| Formula | Case | Theory | Remark | Activation barrier from the adsorbed reactant [eV] | Energy of the transition state relative to the gas-phase reactant [eV] |
|---|---|---|---|---|---|
| the reaction Ru(cymene)(tmm)* → Ru(tmm)* + cymene* on Ru(0001) precovered with 7.5 NH per nm² | 1.59 nm² cell, cymene: p-cymene, tmm: trimethylenemethane | r2SCAN+rVV10//rev-vdW-DF2 | the same calculation in rev-vdW-DF2 missed its lab check on clean surfaces' barriers; the layer has a lower arrangement that the search missed; the path may rise further; only an estimate, as no saddle converged | 0.76 | -0.42 |
| O elimination from adsorbed MoO2(acac)2, giving MoO(acac)2* and O*, on Mo(110) at an Si precoverage of 11.4 nm⁻² | 1.75 nm² cell, acac: acetylacetonate | RPBE//rev-vdW-DF2 | the surface itself rearranges; only an estimate, as no saddle converged | 2.16 | 0.54 |